First-principles data

GGA-PBEsol run on Be4GeOs in F-43m, keeping the Be4FeGe lattice finished: Poisson's ratio (Hill average) = 0.322, longitudinal speed of sound in a polycrystal = 6.643 km/s, transverse speed of sound in a polycrystal = 3.401 km/s, elastic Debye temperature = 551.7 K
GGA-PBEsol run on Cs3FH2 in P-3m1 finished: Poisson's ratio (Hill average) = 0.246, longitudinal speed of sound in a polycrystal = 2.536 km/s, transverse speed of sound in a polycrystal = 1.471 km/s, elastic Debye temperature = 158.2 K
AM05 run on zinc-blende SrO in F-43m (remark: doubtful) finished: Poisson's ratio (Hill average) = 0.388, longitudinal speed of sound in a polycrystal = 4.575 km/s; vs measured: SrO (cubic, Fm-3m): Poisson's ratio 0.21 (polycrystal, 293 K); SrO (rock salt, Fm-3m): longitudinal speed of sound 5.817 km/s (single crystal, 298 K, Hill average from single-crystal constants, ultrasonic pulse)
MACE-MPA-0+D3(BJ) (machine-learned potential) run on C16H8Br2As2O2 in P2_1/c finished: Poisson's ratio (Hill average) = 0.346
HSE run on BaCdNaSb in F-43m finished: Poisson's ratio (Hill average) = 0.321, longitudinal speed of sound in a polycrystal = 2.792 km/s, transverse speed of sound in a polycrystal = 1.433 km/s, elastic Debye temperature = 148.8 K
WC run on Ba3ScO in Pm-3m finished: Poisson's ratio (Hill average) = 0.321, longitudinal speed of sound in a polycrystal = 3.324 km/s, transverse speed of sound in a polycrystal = 1.707 km/s, elastic Debye temperature = 179.1 K
GGA-PBEsol run on FeGaPd2 in P4/mmm finished: Poisson's ratio (Hill average) = 0.357, longitudinal speed of sound in a polycrystal = 5.005 km/s, transverse speed of sound in a polycrystal = 2.361 km/s, elastic Debye temperature = 330.1 K
r²SCAN run on Nb6SiW in Pm-3, keeping the V6WSi lattice finished: Poisson's ratio (Hill average) = 0.355, longitudinal speed of sound in a polycrystal = 7.441 km/s, transverse speed of sound in a polycrystal = 3.525 km/s, elastic Debye temperature = 496.4 K
GGA-PBEsol run on Y4Ir7Pb6 in Im-3m finished: Poisson's ratio (Hill average) = 0.281, longitudinal speed of sound in a polycrystal = 4.102 km/s, transverse speed of sound in a polycrystal = 2.263 km/s, elastic Debye temperature = 276.0 K
GGA-PBEsol run on K2ZrPoO6 in Fm-3m finished: Poisson's ratio (Hill average) = 0.228, longitudinal speed of sound in a polycrystal = 6.909 km/s, transverse speed of sound in a polycrystal = 4.101 km/s, elastic Debye temperature = 561.6 K
GGA-PBEsol run on PZr4 in Pm-3m finished: Poisson's ratio (Hill average) = 0.296, longitudinal speed of sound in a polycrystal = 5.672 km/s, transverse speed of sound in a polycrystal = 3.051 km/s, elastic Debye temperature = 356.8 K
GGA-PBEsol run on LiPt3 in Pm-3m finished: Poisson's ratio (Hill average) = 0.300, longitudinal speed of sound in a polycrystal = 4.425 km/s, transverse speed of sound in a polycrystal = 2.365 km/s, elastic Debye temperature = 326.2 K
r²SCAN run on In2Rh in Fm-3m finished: Poisson's ratio (Hill average) = 0.365, longitudinal speed of sound in a polycrystal = 4.125 km/s, transverse speed of sound in a polycrystal = 1.902 km/s, elastic Debye temperature = 231.0 K
r²SCAN run on LaCu5 in F-43m finished: Poisson's ratio (Hill average) = 0.385, longitudinal speed of sound in a polycrystal = 4.140 km/s, transverse speed of sound in a polycrystal = 1.793 km/s, elastic Debye temperature = 243.6 K; vs measured: LaCu5 (Haucke compound, P6/mmm): Debye temperature 258.9 K (polycrystal, calorimetric, low-temperature calorimetry)
r²SCAN run on AlPtTa6 in Pm-3, keeping the V6PtAl lattice finished: Poisson's ratio (Hill average) = 0.345, longitudinal speed of sound in a polycrystal = 6.070 km/s, transverse speed of sound in a polycrystal = 2.951 km/s, elastic Debye temperature = 413.0 K
r²SCAN run on Zr4N in Pm-3m finished: Poisson's ratio (Hill average) = 0.274, longitudinal speed of sound in a polycrystal = 5.950 km/s, transverse speed of sound in a polycrystal = 3.320 km/s, elastic Debye temperature = 412.4 K
GGA-PBEsol run on Ba3GeO5 in P-43m finished: Poisson's ratio (Hill average) = 0.357, longitudinal speed of sound in a polycrystal = 4.472 km/s, transverse speed of sound in a polycrystal = 2.107 km/s, elastic Debye temperature = 265.8 K
GGA-PBEsol run on AlYZn2 in Fm-3m finished: Poisson's ratio (Hill average) = 0.359, longitudinal speed of sound in a polycrystal = 4.429 km/s, transverse speed of sound in a polycrystal = 2.074 km/s, elastic Debye temperature = 266.5 K
r²SCAN run on Cd6W in Fm-3m finished: Poisson's ratio (Hill average) = 0.313, longitudinal speed of sound in a polycrystal = 3.788 km/s, transverse speed of sound in a polycrystal = 1.976 km/s, elastic Debye temperature = 237.5 K
rVV10 run on LiZrRhPb in F-43m finished: Poisson's ratio (Hill average) = 0.311, longitudinal speed of sound in a polycrystal = 4.293 km/s, transverse speed of sound in a polycrystal = 2.249 km/s, elastic Debye temperature = 285.4 K
GGA-PBEsol run on Ir7Zr in Fm-3m finished: Poisson's ratio (Hill average) = 0.255, longitudinal speed of sound in a polycrystal = 5.464 km/s, transverse speed of sound in a polycrystal = 3.132 km/s, elastic Debye temperature = 423.6 K
WC run on cubic perovskite BaNbO3 in Pm-3m finished: Poisson's ratio (Hill average) = 0.269, longitudinal speed of sound in a polycrystal = 6.936 km/s, transverse speed of sound in a polycrystal = 3.900 km/s, elastic Debye temperature = 540.7 K
LDA run on Ag2Li in Fd-3m finished: Poisson's ratio (Hill average) = 0.310, longitudinal speed of sound in a polycrystal = 4.219 km/s, transverse speed of sound in a polycrystal = 2.212 km/s, elastic Debye temperature = 280.5 K
BEEF-vdW run on Ag9NTe3 in Pm-3m finished: Poisson's ratio (Hill average) = 0.426, longitudinal speed of sound in a polycrystal = 2.861 km/s, transverse speed of sound in a polycrystal = 1.027 km/s, elastic Debye temperature = 123.3 K